| crystal | space group | functional | remark | energy of formation [eV/atom] |
|---|---|---|---|---|
| TaAt4 | C2/m | rev-vdW-DF2 | doubtful: it includes the strain energy of another functional's geometry | -0.38 |